Fm-3m PbS(110) on Pm-3m LaAlO3(110) by r²SCAN+rVV10 with HSE06 band edges -> VBO (film − the substrate) 2.19 eV, CBO (film − the substrate) -2.24 eV
AlBe/silica by r2SCAN meta-GGA (remark: a learned potential made the glass) -> eWF 3.86 eV, workfunction of the detached gate metal 4.14 eV, unrelaxed W$_{sep}$ 1.15 J m⁻²
N$_{2}$Zr$_{3}$ [#167] by r2SCAN meta-GGA -> atomic volume 14 Å³ per atom
ZnTe/MgSe on ZnTe(110) by HSE06+SOC -> CBO (second layer − the first layer) -0.399 eV, VBO (first layer − the second layer) 1.64 eV, computed energy gap of the first layer 1.99 eV, computed energy gap of the second layer 3.23 eV
chalcopyrite Ga$_{0.5}$Al$_{0.5}$As by r²SCAN+rVV10 -> mass density 4.52 g/cm3, decomposition energy (negative if stable) 4 meV/atom, cohesive energy per atom 3.74 eV atom⁻¹
molybdenum disulfide monolayer/indium(101) interface by r²SCAN+rVV10 -> unrelaxed work of adhesion 0.454 J m⁻², interlayer distance 3.13 Å, contact work function 3.92 eV, vacuum-level shift ΔE$_{vac}$ upon sheet adsorption 0.575 eV
cadmium(0001) [P6$_{3}$/mmc] deposited on copper gallium telluride (103) [I$\bar{4}$2d] by r²SCAN+rVV10 -> smallest cross-interface atomic separation 2.55 Å, interface dipole potential step ΔV -0.688 eV
AgCu$_{2}$PS$_{4}$(010) [Pmn2$_{1}$] deposited on copper gallium sulfide (101) [I$\bar{4}$2d] by r²SCAN+rVV10 -> work of separation 0.512 J m⁻², smallest cross-interface atomic separation 2.23 Å, interface dipole potential step ΔV -0.217 eV
magnesium metavanadate (10$\bar{1}$) [C2/m] with a zirconia(001) [P4$_{2}$/nmc] overlayer by r²SCAN+rVV10 with HSE06 band edges -> VBO (film − the substrate) 0.0666 eV, CBO (film − the substrate) 1.78 eV
Pmc21 InGaN2(110) [wurtzite (10-10)] on P212121 BaSiO3(001) by r²SCAN+rVV10 -> work of separation 1.40 J m⁻², smallest cross-interface atomic separation 1.97 Å, interface dipole potential step ΔV 1.78 eV
R-3m PdCoO2(0001) on R-3 ScCl3(0001), fit 2 by r²SCAN+rVV10 -> smallest cross-interface atomic separation 2.30 Å, interface dipole potential step ΔV -0.0774 eV
ruthenium monosilicide (100) [P2$_{1}$3] with a sodium phosphide (10$\bar{1}$1) [P6$_{3}$/mmc] overlayer by r²SCAN+rVV10 with HSE06 band edges -> VBO (film − the substrate) -1.01 eV, CBO (film − the substrate) -0.551 eV